Simulation summary

DD-r²SCAN predicts that Au_{Zr} in monoclinic ZrO₂ (total magnetic moment 1 μB for q = 0 and 0 μB for q = -1) (remark: one charge is never the lowest (negative U)) has an ε(0/1-) − E_v of 1.53 eV and an E_c − ε(0/1-) of 4.48 eV.